- Si dangling bond (Si₂Ge back-bonds) near the interface of SiO2 with Si0.5Ge0.5(001) strained to the Si lattice, 0.8 Å into the Si0.5Ge0.5 from interface 2, total charge 0, reaction: Si• + NH3 → Si-NH2 + H: r2SCAN (remark: one path at one site in one model; the bonds that change differ from those named; the released atom ends up bonded, not free; not checked against measurements) apparent reaction barrier measured from the isolated neutral dangling bond and gaseous NH3 1.25 eV, E_FS − E(DB⁰) − E(NH3, gas) 0.37 eV
- O₂Si-back-bonded Si dangling bond near the SiO2/Si(111) interface, 1.4 Å into the amorphous SiO2 from interface 1, total charge 0, reaction: Si• + NH3 → Si-NH2 + H: RPBE (remark: one path at one site in one model; the bonds that change differ from those named; the released atom ends up bonded, not free; only one step of a longer route, starting from an intermediate; not checked against measurements) apparent reaction barrier measured from the isolated neutral dangling bond and gaseous NH3 0.16 eV
- a Ge dangling bond (backed by two Si and one Ge) near the interface of SiO2 on relaxed Si0.25Ge0.75(001), 1.4 Å into the Si0.25Ge0.75 from interface 1, total charge 0, reaction: Ge• + NH3 → Ge-NH2 + H: LC-ωPBE (remark: one path at one site in one model; the bonds that change differ from those named; the released atom ends up bonded, not free; an end point may not be fully relaxed; not checked against measurements) apparent reaction barrier measured from the isolated neutral dangling bond and gaseous NH3 2.06 eV
- Si dangling bond back-bonded to three N atoms near the interface of Si3N4 on the polar faces of Al0.25Ga0.75N, 5.1 Å into the amorphous Si3N4 from interface 2, the N face, (000-1), of Al0.25Ga0.75N against Si3N4, total charge 0, reaction: Si• + NH3 → Si-NH2 + H: HISS (remark: one path at one site in one model; the bonds that change differ from those named; an end point may not be fully relaxed; not checked against measurements) apparent reaction barrier measured from the isolated neutral dangling bond and gaseous NH3 1.04 eV, E_FS − E(DB⁰) − E(NH3, gas) 0.66 eV